hexagonal Ta₂N (P3̄1m), (213̄1) slab / r2SCAN+rVV10 / surface energy: 3.16 J m-2
Sn₁₆Zn₁₅WAs₂₄N₈ (P1) / r2SCAN / total magnetic moment per atom: 0.00 μB per atom
GaZnCuSe₃ (Cm), (010) slab / r2SCAN / surface energy: 0.39 J m-2
In₅AgTe₈ (P4̄2m) / r2SCAN+rVV10 / ρ: 5.76 g/cm3 / energy relative to competing phases: -4 meV/atom / cohesive energy (E_coh): 2.98 eV/atom
MnCaC (P4/nmm) / r2SCAN+rVV10 / ρ: 3.65 g/cm3 / energy relative to competing phases: 44 meV/atom / cohesive energy (E_coh): 4.58 eV/atom / total density of states (TDOS) at EF: 0.25 per eV per atom
Ba2VN3 (Cmce) / r2SCAN / incompressibility: 80 GPa
Li₂SiOS₂ (Cmc2₁) / HSE06 / theoretical minimum direct energy gap: 4.79 eV
InGeSe (R3̄m) / derived from HSE06, and from the study of doping limits (r2SCAN+rVV10, against HSE06's band edges) / energy difference between the n-type and p-type doping limits: 2.00 eV
Ag₂S₃ (Fdd2) / r2SCAN / incompressibility: 25 GPa
RePuB₂ (Pnma) / r2SCAN / ρ: 14.76 g/cm3 / energy relative to competing phases: 31 meV/atom / cohesive energy (E_coh): 6.23 eV/atom / total density of states (TDOS) at EF: 0.75 per eV per atom
Ga₃Ba₄Si (Pmm2), (001) slab / r2SCAN / H₂ adsorption energy ΔE_ads in the molecular state from r2SCAN: -0.10 eV
PrCsO₂ (P6₃/mmc), (0001) slab / r2SCAN / surface energy: 0.37 J m-2
ordered AgInTe₀.₈₇₅SeS₀.₁₂₅ (C2) / HSEsol / theoretical Eg: 0.91 eV
yavapaiite-type BaGeP₂O₈ / r2SCAN / ρ: 4.24 g/cm3 / energy relative to competing phases: -39 meV/atom / cohesive energy (E_coh): 5.51 eV/atom
SnZr₃O₈ (P4̄3m), Beᵢ / the study of a defect (r2SCAN, against HSE06's band edges, with one trapped carrier's self-interaction removed) / defect formation energy for a midgap Fermi level, minimized over the allowed atomic chemical potentials: 0.52 eV / midgap interstitial formation energy E_form relative to the elemental phase: -2.63 eV
Ir₂Cd₂O₇ (Fd3̄m) / PBEsol / total magnetic moment per atom: 0.00 μB per atom
As₂Te₂S (R3̄m) / r2SCAN+rVV10 / ρ: 5.65 g/cm3 / energy relative to competing phases: 28 meV/atom / cohesive energy (E_coh): 2.87 eV/atom
In₂Mg₂S₅ (P3m1), (011̄3) slab / r2SCAN+rVV10 / surface energy: 0.53 J m-2
NbAs (I41md) / r2SCAN+rVV10 / total magnetic moment per atom: 0.00 μB per atom
Li2ZnSnS4 (Pc) / r2SCAN / ρ: 3.16 g/cm3 / energy relative to competing phases: -23 meV/atom / cohesive energy (E_coh): 3.50 eV/atom [measured: Li2ZnSnS4 (phase not stated): density = 3.173 g/cm³ (calculated from X-ray cell)]
Cr5B6 (Cmmm), (131) surface / PET-MAD / machine learning force field (MLFF) energy of nondissociative H₂O adsorption at MLFF-relaxed geometries: -0.78 eV
TcAg₆F₁₂ (R3̄), (011̄2) slab / r2SCAN / surface energy: 0.32 J m-2
ordered HfGe₀.₂₅Si₁.₇₅ (P1̄) / r2SCAN / total magnetic moment per atom: 0.00 μB per atom
Al₇La₂₄SbO₄₈ (Cm) / HSE06 / atomic volume: 15.7 Å3/atom
CuNdS₂ (P2₁/c) / HSE06 (remark: 4f levels left out) / theoretical Eg: 2.06 eV
ordered AgGaSe₀.₅S₁.₅ (C2), Cu(Ga) / the study of a defect (r2SCAN, along one configuration coordinate) / full width at half height of the defect luminescence band at 300 K: 0.20 eV
Cu₅Mg (R32), Bᵢ / r2SCAN / V(host + one B atom) − V(host): 10.4 Å³ / difference in total cell magnetic moment (with minus without one interstitial B atom): 0.00 μ_B
PdCuS₂ (C2/m), (201̄) slab / r2SCAN / surface energy: 0.38 J m-2
Co₄FePr (P6̄m2) / r2SCAN / atomic volume: 14.7 Å3/atom
AlZn₂CuS₄ (I4̄2m) / B3LYP / formation enthalpy: -1.06 eV/atom
In₃AgP₂Se₂ (P4̄m2), (001) slab / r2SCAN+rVV10 / semilocal electron affinity χ = E_vac − EC: 4.78 eV / semilocal IP: 5.21 eV
Ga₂CuAsTe₂ (I4̄m2) / HSE06 / theoretical minimum direct energy gap: 0.86 eV / theoretical band gap with SOC: 0.67 eV / ρ: 5.68 g/cm3 / energy relative to competing phases: 18 meV/atom